First-principles data

Crystal & System & Theory & Remark & Result \\
\hline
gaseous As(NEtMe)(OH) & name: (ethylmethylamido)(hydroxo)arsenic & ωB97M-V//ωB97X-D3(BJ) & not checked against measurements & adiabatic electron affinity EA_ad 0.89 eV \\
gaseous La(OAc)3 & name: tris(acetato)lanthanum & PBE0-D3(BJ)//ωB97X-D3(BJ) & not checked against measurements; the ion is at best metastable & adiabatic electron affinity EA_ad -0.10 eV; vertical detachment energy of the anion 0.66 eV \\
gaseous W(CO)5(NH3) & name: amminepentacarbonyltungsten & ωB97M-V//ωB97X-D3(BJ) & not checked against measurements & AEA to a weakly bound anionic complex of fragments 0.85 eV; vertical electron detachment energy of the weakly bound anionic fragment complex 2.28 eV \\
gaseous CdO & name: cadmium monoxide & PBE0-D3(BJ)//ωB97X-D3(BJ) & not checked against measurements; the neutral has a lower form; this method's vertical and adiabatic electronic energies are in an impossible order, so at least one is poor & adiabatic electron affinity EA_ad 2.02 eV \\
gaseous BCl2(hmds) & name: (bis(trimethylsilyl)amino)dichloroborane & PBE0-D3(BJ)//ωB97X-D3(BJ) & not checked against measurements; the ion is at best metastable; a dipole-bound anion wouldn't show in this basis & adiabatic electron affinity EA_ad 0.13 eV \\
gaseous BMe3(SMe2) & name: (dimethyl sulfide)trimethylboron & r²SCAN-D4//ωB97X-D3(BJ) & not checked against measurements; the ion is at best metastable; a dipole-bound anion wouldn't show in this basis & AEA to a weakly bound anionic complex of fragments 0.06 eV \\
gaseous PtCl(tmeda) & name: chloro(tetramethylethylenediamine)platinum & ωB97M-V//ωB97X-D3(BJ) & not checked against measurements & adiabatic electron affinity (anion optimises to a rearranged structure) 0.94 eV \\
gaseous Mo(CO)3 & name: tricarbonylmolybdenum & PBE0-D3(BJ)//ωB97X-D3(BJ) & - & adiabatic electron affinity EA_ad 1.28 eV \\